Within HSE06, Ga on Zn's site next to interstitial O in InGaZnO4 (space group P2/m) (with its cations ordered, net spin 0 μB at charge +1 and 1 μB at charge 0, in a metastable form at charge +1) (remark: a lower electronic state was found; one charge is never the lowest (negative U); the pair isn't bound at some charges; such values missed their lab check) is found to have a relaxation energy (charge +1, from the geometry of charge 0) of 2.80 eV.

Within ωB97X-D3(BJ), gaseous Hf(OSiH2OSiH2(cyclo[C(CH3)CHCHCHCH]))(CH3O)(MeCp)(CH3) is found to have a dipole moment of 2.16 D.

gaseous Ir(PF3)2 (name: bis(trifluorophosphine)iridium) was studied in G0W0@ωB97X-D3(BJ)//ωB97X-D3(BJ) (remark: not checked against measurements), where its binding energy of occupied level 13 (counted from the highest, with levels of like energy grouped) equals 15.8 eV, its binding energy of occupied level 14 (counted from the highest, with levels of like energy grouped) equals 16.2 eV, its binding energy of occupied level 15 (counted from the highest, with levels of like energy grouped) equals 16.4 eV, its binding energy of occupied level 16 (counted from the highest, with levels of like energy grouped) equals 17.4 eV, its binding energy of occupied level 17 (counted from the highest, with levels of like energy grouped) equals 18.5 eV and its binding energy of occupied level 18 (counted from the highest, with levels of like energy grouped) equals 18.9 eV.

the reaction Ru(Me-amd)2(CO)2(g) + 3/2 SiH4(g) → Ru(s) + 3/2 SiH3N(C(CH3)(NCH3))(CH3)(g) + 1/2 C2H6(g) + CH2NH(g) + 2 CO(g) (Me-amd: N,N'-dimethylacetamidinate) was studied in ωB97M(2) with measured sublimation enthalpies (remark: the same calculation in ωB97M-V missed its lab check), where its reaction enthalpy at 298 K equals 0.93 eV.